{"compound": "an isolated pair of neutral Cl and Sn atoms", "system": "lowest electronic state found, relative to the separate atoms", "method": "scalar-relativistic Hartree-Fock", "remark": "not checked against measurements", "interaction energy (1.2 Å apart) [eV]": 64.34, "interaction energy (1.3 Å apart) [eV]": 43.37, "interaction energy (1.4 Å apart) [eV]": 28.52, "interaction energy (1.5 Å apart) [eV]": 18.06, "interaction energy (1.6 Å apart) [eV]": 10.80, "interaction energy (1.8 Å apart) [eV]": 2.511}
{"compound": "rupture of the Si–F bond on acid (H3O⁺) hydrolysis of Si(OH)2F-F in water", "system": "3 additional explicit water molecules, 1 M etchant, associative mechanism", "method": "DLPNO-CCSD(T)/CBS//B3LYP-D4 plus ωB97M-V/SMD solvation", "remark": "this method missed its lab check; probably too high, as the hydronium must stay beside the bond", "Gibbs energy barrier at 25 °C (largest rise from the reactants or any minimum reached first) [kJ/mol]": 102.1, "log10 of the Eyring rate per bond in s⁻¹ (25 °C, 1 mol/L of etchant)": -5.1}